Computed values

TiNb₄Ge₃ (101) (I4/mcm), 11.2 Å thick
functional: HSE06
remark: doubtful: it includes the strain energy of another functional's geometry
surface energy γ: 1.99 J/m^2

Ir₂Rh (001) (I4₁/amd), 22.9 Å thick
functional: LDA
remark: doubtful: it includes the strain energy of another functional's geometry
surface energy γ: 3.27 J/m^2

Au₂Sb (11-20) (P6₃/mmc), 6.2 Å thick
functional: PBEsol
surface energy γ: 0.87 J/m^2

FrZnI₃ (110) (Cmc2₁), 14.5 Å thick
functional: HSE06
surface energy γ: 0.06 J/m^2

MnFeAs (10-10) (P-62m), 10.7 Å thick
functional: HISS
remark: doubtful: it includes the strain energy of another functional's geometry
surface energy γ: 0.49 J/m^2

Ti₂Pt₃Cu₃ (10-10) (R32), 4.0 Å thick
functional: r2SCAN+rVV10
remark: doubtful: it includes the strain energy of another functional's geometry
surface energy γ: 2.08 J/m^2

Li2O (P42/mnm), (001) surface, 10.7 Å film
functional: sX-LDA
remark: doubtful: it includes the strain energy of another functional's geometry
surface energy γ: 1.41 J/m^2

Ba2LaAu (P4mm), (110) surface, 13.8 Å film
functional: r2SCAN+rVV10
surface energy γ: 0.55 J/m^2

Ni₇As₂Te (100) (I4/mmm), 5.7 Å thick
functional: PBEsol
surface energy γ: 1.33 J/m^2

Al3B2P4As (Cm), (010) surface, 7.1 Å film
functional: HISS+SOC
remark: doubtful: it includes the strain energy of another functional's geometry
surface energy γ: 0.97 J/m^2

BaMgPdAl (R3m), (11-20) surface, 8.9 Å film
functional: MACE-MPA-0 (machine-learned potential)
surface energy γ: 0.65 J/m^2

Ga₂AlB₂As₅ (010) (Cm), 7.4 Å thick
functional: r2SCAN+SOC
remark: doubtful: it includes the strain energy of another functional's geometry
surface energy γ: 0.75 J/m^2